## Lu2CuAu (Fm-3m)
DFT (PBEsol) results
density: 12.71 g/cm³
mean distance to the nearest neighbour: 2.958 Å
lattice constant a: 6.832 Å
mean distance from the Lu site to its 8 nearest neighbours: 2.958 Å